DFT results

1. the reaction Ru(EtCp)(dmpd)* → Ru(dmpd)* + (EtCp)* on Ru(10-11), dmpd: 2,4-dimethylpentadienyl: harmonic transition-state theory on RPBE//rev-vdW-DF2 (remark: a lower path, on which other bonds change too, may exist; DFT didn't follow the whole path) log10 of the reverse rate constant in s⁻¹ at 300 °C, per site at unit coverages -15.7, base-10 logarithm of the reactive sticking coefficient at 300 °C -18.6